Simulation summary

| Compound | Symmetry | Functional | Result |
|---|---|---|---|
| cubic AlTeBr₃Cl₄ | P2₁3, No. 198 | r2SCAN+D4 | bromine-79 nuclear quadrupole resonance (NQR) frequency 239.9 MHz |
| orthorhombic K₂Li₂TiSe₄ | Ibam, No. 72 | r²SCAN | E_form -1.47 eV/atom |